{"formula": "ytterbium gallium garnet (Yb3Ga5O12)", "xc": "DFT-HSE06", "heat of formation [eV per atom]": -2.54}
{"formula": "monoclinic Ac5Pt2O12", "sg": "No. 12", "xc": "DFT-r2SCAN", "heat of formation [eV per atom]": -2.68}
{"formula": "cubic Sr16TiGe15O48", "sg": "No. 225", "xc": "r2SCANh", "heat of formation [eV per atom]": -2.52}
{"formula": "CdGaAsS", "sg": "Pca21", "xc": "r2SCAN+rVV10", "heat of formation [eV per atom]": -0.59}
{"formula": "silver subfluoride (Ag2F)", "sg": "P-3m1", "xc": "rev-vdW-DF2", "heat of formation [eV per atom]": -0.74, "lab value": "formation enthalpy = -211 kJ/mol (298.15 K)"}
{"formula": "NaZnPO4", "sg": "P21/c", "xc": "r2SCAN+rVV10", "heat of formation [eV per atom]": -2.30}
{"formula": "orthorhombic Eu2Te5", "sg": "No. 63", "xc": "r2SCAN+rVV10", "heat of formation [eV per atom]": -1.13}
{"formula": "NaCu7Ga8O16", "sg": "P1", "xc": "DFT-r2SCAN", "heat of formation [eV per atom]": -1.42}
{"formula": "rhombohedral Mg2Ni3P", "sg": "No. 166", "xc": "DFT-r2SCAN", "heat of formation [eV per atom]": -0.48}
{"formula": "monoclinic Ag8In2Sn", "sg": "No. 12", "xc": "DFT-r2SCAN", "heat of formation [eV per atom]": -0.01}
{"formula": "monoclinic Ca2PtCu", "sg": "No. 11", "xc": "DFT-r2SCAN", "heat of formation [eV per atom]": -0.62}
{"formula": "Na2ZnSe2", "sg": "Ibam", "xc": "r2SCAN+rVV10", "heat of formation [eV per atom]": -1.10}
{"formula": "monoclinic YZr5N6", "sg": "No. 12", "xc": "DFT-r2SCAN", "heat of formation [eV per atom]": -1.94}
{"formula": "orthorhombic Sc3Ga2Ge3", "sg": "No. 63", "xc": "DFT-r2SCAN", "heat of formation [eV per atom]": -0.62}
{"formula": "monoclinic TaCo2B2", "sg": "No. 12", "xc": "DFT-r2SCAN", "heat of formation [eV per atom]": -0.30}
{"formula": "hexagonal Cs2TiGe3O9", "sg": "No. 176", "xc": "DFT-r2SCAN", "heat of formation [eV per atom]": -2.22}
{"formula": "Ba7InTa16O48", "sg": "Cm", "xc": "B3LYP", "heat of formation [eV per atom]": -3.23}
{"formula": "monoclinic MgSc2Si2O8", "sg": "No. 14", "xc": "DFT-r2SCAN", "heat of formation [eV per atom]": -3.35}
{"formula": "monoclinic ordered Rb1.5K0.5O", "sg": "No. 12", "xc": "DFT-r2SCAN", "heat of formation [eV per atom]": -1.09}
{"formula": "Sc2CO", "sg": "R-3m", "xc": "r2SCAN+rVV10", "heat of formation [eV per atom]": -2.17}
{"formula": "trigonal Bi4CdTe7", "sg": "No. 164", "xc": "HSE06+D3", "heat of formation [eV per atom]": -0.29}
{"formula": "Li7W5O16", "sg": "P-1", "xc": "r2SCAN+U", "heat of formation [eV per atom]": -2.20}
{"formula": "cubic Sc3MoN4", "sg": "No. 217", "xc": "DFT-r2SCAN", "heat of formation [eV per atom]": -1.81}
{"formula": "hexagonal CaRh3Ge2", "sg": "No. 191", "xc": "DFT-r2SCAN", "heat of formation [eV per atom]": -0.76}